Simulation summary

r2SCAN gives CuMnCrS<sub>4</sub> (Imma) a root mean square displacement (RMSD) of Cu along the crystallographic a axis at 298 K of 0.089 angstrom, a u<sub>rms</sub>(Cu) along b at 298 K of 0.096 angstrom, an rms displacement of Cu along c at 298 K of 0.092 angstrom, a root mean square displacement (RMSD) of Mn along the crystallographic a axis at 298 K of 0.075 angstrom, a u<sub>rms</sub>(Mn) along b at 298 K of 0.077 angstrom and an rms displacement of Mn along c at 298 K of 0.074 angstrom.

r²SCAN+rVV10 predicts that LiUO<sub>2</sub>(AsO<sub>4</sub>)·4H<sub>2</sub>O (P4/n) has an rms displacement of As along c at 298 K of 0.124 angstrom, a square root of the mean-square displacement (MSD) of As along an axis normal to c at 298 K of 0.097 angstrom, an rms displacement of O along c at 298 K of 0.144 angstrom and a square root of the mean-square displacement (MSD) of O along an axis normal to c at 298 K of 0.145 angstrom.

r2SCAN gives Sr<sub>3</sub>SiP<sub>4</sub> (Pnma) a root mean square displacement (RMSD) of P along the crystallographic a axis at 298 K of 0.096 angstrom, a u<sub>rms</sub>(P) along b at 298 K of 0.093 angstrom and an rms displacement of P along c at 298 K of 0.100 angstrom.

r²SCAN+U gives Ni<sub>2</sub>V<sub>2</sub>O<sub>7</sub> (nickel(II) pyrovanadate) (P2<sub>1</sub>/c) a root mean square displacement (RMSD) of O along the crystallographic a axis at 298 K of 0.087 angstrom, a u<sub>rms</sub>(O) along b at 298 K of 0.083 angstrom and an rms displacement of O along c at 298 K of 0.084 angstrom.

r2SCAN gives NaCuSe (P4/nmm) an rms displacement of Na along c at 298 K of 0.147 angstrom, a square root of the mean-square displacement (MSD) of Na along an axis normal to c at 298 K of 0.132 angstrom, an rms displacement of Cu along c at 298 K of 0.134 angstrom, a square root of the mean-square displacement (MSD) of Cu along an axis normal to c at 298 K of 0.212 angstrom, an rms displacement of Se along c at 298 K of 0.139 angstrom and a square root of the mean-square displacement (MSD) of Se along an axis normal to c at 298 K of 0.108 angstrom.

r2SCAN predicts that Hf<sub>3</sub>GaC (Cmcm) has a root mean square displacement (RMSD) of C along the crystallographic a axis at 298 K of 0.062 angstrom, a u<sub>rms</sub>(C) along b at 298 K of 0.068 angstrom and an rms displacement of C along c at 298 K of 0.063 angstrom.

r2SCAN predicts that Li2PbO3 (C2/c) has a root mean square displacement (RMSD) of Li along the crystallographic a axis at 298 K of 0.176 angstrom, a u<sub>rms</sub>(Li) along b at 298 K of 0.135 angstrom, an rms displacement of Li along c at 298 K of 0.212 angstrom, a root mean square displacement (RMSD) of Pb along the crystallographic a axis at 298 K of 0.082 angstrom, a u<sub>rms</sub>(Pb) along b at 298 K of 0.070 angstrom and an rms displacement of Pb along c at 298 K of 0.070 angstrom.

r²SCAN+U gives CsFe3(SeO3)2F6 (P-3m1) an rms displacement of Cs along c at 298 K of 0.163 angstrom, a square root of the mean-square displacement (MSD) of Cs along an axis normal to c at 298 K of 0.142 angstrom, an rms displacement of Fe along c at 298 K of 0.124 angstrom, a square root of the mean-square displacement (MSD) of Fe along an axis normal to c at 298 K of 0.073 angstrom, an rms displacement of Se along c at 298 K of 0.126 angstrom and a square root of the mean-square displacement (MSD) of Se along an axis normal to c at 298 K of 0.085 angstrom.

r2SCAN predicts that MgZn2S3 (Cmc21) has a root mean square displacement (RMSD) of S along the crystallographic a axis at 298 K of 0.095 angstrom, a u<sub>rms</sub>(S) along b at 298 K of 0.095 angstrom and an rms displacement of S along c at 298 K of 0.097 angstrom.

r2SCAN predicts that SrAl4Sb2O12 (I4/m) has an rms displacement of Sr along c at 298 K of 0.117 angstrom, a square root of the mean-square displacement (MSD) of Sr along an axis normal to c at 298 K of 0.112 angstrom, an rms displacement of Al along c at 298 K of 0.054 angstrom, a square root of the mean-square displacement (MSD) of Al along an axis normal to c at 298 K of 0.062 angstrom, an rms displacement of Sb along c at 298 K of 0.045 angstrom and a square root of the mean-square displacement (MSD) of Sb along an axis normal to c at 298 K of 0.055 angstrom.

r²SCAN+rVV10 gives Ba<sub>2</sub>Zr<sub>3</sub>S<sub>8</sub> (C2/m) a root mean square displacement (RMSD) of S along the crystallographic a axis at 298 K of 0.114 angstrom, a u<sub>rms</sub>(S) along b at 298 K of 0.115 angstrom and an rms displacement of S along c at 298 K of 0.120 angstrom.

r2SCAN predicts that Ba<sub>2</sub>Mn<sub>2</sub>OSe<sub>2</sub>F<sub>2</sub> (I4/mmm) has an rms displacement of Ba along c at 298 K of 0.109 angstrom, a square root of the mean-square displacement (MSD) of Ba along an axis normal to c at 298 K of 0.088 angstrom, an rms displacement of Mn along c at 298 K of 0.130 angstrom, a square root of the mean-square displacement (MSD) of Mn along an axis normal to c at 298 K of 0.098 angstrom, an rms displacement of O along c at 298 K of 0.162 angstrom and a square root of the mean-square displacement (MSD) of O along an axis normal to c at 298 K of 0.086 angstrom.

r²SCAN+rVV10 gives ZrTiS4 (C2/m) a root mean square displacement (RMSD) of Zr along the crystallographic a axis at 298 K of 0.135 angstrom, a u<sub>rms</sub>(Zr) along b at 298 K of 0.075 angstrom, an rms displacement of Zr along c at 298 K of 0.099 angstrom, a root mean square displacement (RMSD) of Ti along the crystallographic a axis at 298 K of 0.128 angstrom, a u<sub>rms</sub>(Ti) along b at 298 K of 0.128 angstrom and an rms displacement of Ti along c at 298 K of 0.102 angstrom.

r2SCAN predicts that D019 Fe3Ge (P63/mmc) has an rms displacement of Fe along c at 298 K of 0.080 angstrom, a square root of the mean-square displacement (MSD) of Fe along an axis normal to c at 298 K of 0.079 angstrom, an rms displacement of Ge along c at 298 K of 0.078 angstrom and a square root of the mean-square displacement (MSD) of Ge along an axis normal to c at 298 K of 0.071 angstrom.

r2SCAN gives beta-Na<sub>2</sub>CuP<sub>2</sub>O<sub>7</sub> a root mean square displacement (RMSD) of Na along the crystallographic a axis at 298 K of 0.130 angstrom, a u<sub>rms</sub>(Na) along b at 298 K of 0.109 angstrom, an rms displacement of Na along c at 298 K of 0.115 angstrom, a root mean square displacement (RMSD) of Cu along the crystallographic a axis at 298 K of 0.095 angstrom, a u<sub>rms</sub>(Cu) along b at 298 K of 0.109 angstrom and an rms displacement of Cu along c at 298 K of 0.102 angstrom.

r2SCAN gives Sr3MgGe2 (Ibam) a root mean square displacement (RMSD) of Ge along the crystallographic a axis at 298 K of 0.109 angstrom, a u<sub>rms</sub>(Ge) along b at 298 K of 0.113 angstrom and an rms displacement of Ge along c at 298 K of 0.116 angstrom.